Calculated properties

formula; space group; system; functional; ΔV/V [%]
PbSiS4; I-4; at 1.5 GPa; PBEsol; -8.061